| Compound | Space group | System | Functional | Remark | Result |
|---|---|---|---|---|---|
| As2SSeI2 | Pmn2_1 | - | PET-MAD-S 1.6+D3(BJ) (machine-learned potential) | - | largest normal-mode wavenumber at the simulation cell's Brillouin-zone center 365.5 cm-1 |
| Ni7Sn2Si2 | P3m1 | superlattice, 2/2 stacking | MACE-MPA-0 (machine-learned potential) | - | largest normal-mode wavenumber at the simulation cell's Brillouin-zone center 370.2 cm-1 |
| BaSrMn2O6 | P-6m2 | superlattice, 1/1 stacking | MACE-MPA-0 (machine-learned potential) | - | largest normal-mode wavenumber at the simulation cell's Brillouin-zone center 650.0 cm-1 |
| HfGeSi2O8 | Imm2 | superlattice, 1/1 stacking | MACE-MPA-0 (machine-learned potential) | - | largest normal-mode wavenumber at the simulation cell's Brillouin-zone center 906.8 cm-1 |
| AlGaPAs | R3m | 1 + 1 superlattice | GGA-PBEsol | - | largest normal-mode wavenumber at the simulation cell's Brillouin-zone center 421.5 cm-1 |
| CdZn3SeSTe2 | P3m1 | superlattice, 1/1 stacking | DFT-LDA | - | largest normal-mode wavenumber at the simulation cell's Brillouin-zone center 296.6 cm-1 |
| Cs2Ta2Se3S3 | P3m1 | superlattice, 1/1 stacking | PET-OMat-S (machine-learned potential) | - | largest normal-mode wavenumber at the simulation cell's Brillouin-zone center 410.3 cm-1 |
| Zn4SSeTe2 | P4mm | - | MACE-MPA-0 (machine-learned potential) | - | largest normal-mode wavenumber at the simulation cell's Brillouin-zone center 270.3 cm-1 |
| HgZnSeS | R3m | 1 + 1 superlattice | PBEsol+D3 | - | largest normal-mode wavenumber at the simulation cell's Brillouin-zone center 288.1 cm-1 |
| In3PAs2 | Imm2 | - | GGA-PBEsol | - | largest normal-mode wavenumber at the simulation cell's Brillouin-zone center 306.0 cm-1 |
| SrZnF4 | P4/mmm | - | SevenNet-l3i5 (machine-learned potential) | - | largest normal-mode wavenumber at the simulation cell's Brillouin-zone center 411.4 cm-1 |
| AlGaN2 | P3m1 | superlattice, 1/1 stacking | GGA-PBEsol | - | largest normal-mode wavenumber at the simulation cell's Brillouin-zone center 699.6 cm-1 |
| KLaHfTiO6 | Pm | superlattice, 1/1 stacking | SevenNet-0+D3(BJ) (machine-learned potential) | - | largest normal-mode wavenumber at the simulation cell's Brillouin-zone center 741.1 cm-1 |
| YScAl2N4 | Cm | - | MACE-MPA-0 (machine-learned potential) | - | largest normal-mode wavenumber at the simulation cell's Brillouin-zone center 629.8 cm-1 |
| SrPbBiTaO6 | Cm | 1 + 1 superlattice | MACE-MPA-0 (machine-learned potential) | - | largest normal-mode wavenumber at the simulation cell's Brillouin-zone center 768.4 cm-1 |
| ZrTiCl2F2 | P-6m2 | superlattice, 1/1 stacking | SevenNet-l3i5 (machine-learned potential) | - | largest normal-mode wavenumber at the simulation cell's Brillouin-zone center 432.7 cm-1 |
| MoSTe | P6_3mc | - | PBE+D3(BJ) | - | largest normal-mode wavenumber at the simulation cell's Brillouin-zone center 413.7 cm-1 |
| In2Ga2P2SbAs | P3m1 | superlattice, 1/1 stacking | GFN1-xTB (tight binding) | - | largest normal-mode wavenumber at the simulation cell's Brillouin-zone center 351.2 cm-1 |
| ZrSi2CGe2 | Imm2 | - | GGA-PBE | - | largest normal-mode wavenumber at the simulation cell's Brillouin-zone center 788.1 cm-1 |
| Pt3Sn2TeS | R3m | - | MACE-MPA-0 (machine-learned potential) | doubtful: it relaxed to a cell whose proportions differ from the given one's by over 8% | largest normal-mode wavenumber at the simulation cell's Brillouin-zone center 258.4 cm-1 |
| SnPbSTe | Pm | superlattice, 1/1 stacking | GGA-PBE | - | largest normal-mode wavenumber at the simulation cell's Brillouin-zone center 178.1 cm-1 |
| rutile HfO2 | P42/mnm | - | GGA-PBEsol | - | largest normal-mode wavenumber at the simulation cell's Brillouin-zone center 798.8 cm-1 |
| WMoSe2S2 | P-6m2 | 2 + 2 superlattice | PBE+D3(BJ) | - | largest normal-mode wavenumber at the simulation cell's Brillouin-zone center 424.1 cm-1; hole conductivity effective mass (directional harmonic mean) 0.753 m_e; Voigt–Reuss–Hill shear modulus 45.75 GPa; Hill-averaged Young's modulus 109.7 GPa; C11 219.0 GPa; C12 46.45 GPa |
| WMoS4 | P-6m2 | - | PBE+D3(BJ) | - | largest normal-mode wavenumber at the simulation cell's Brillouin-zone center 467.1 cm-1 |